Formula & Symmetry & Method & Mean E$_{B}$(Te 3d5/2) with the core hole included [eV] & Largest Te 3d5/2 core-level shift between any two sites [eV] \\
\hline
Cu$_{2}$Te$_{3}$ & C2/m & r2SCAN, with a core hole & 572.57 & 0.45 \\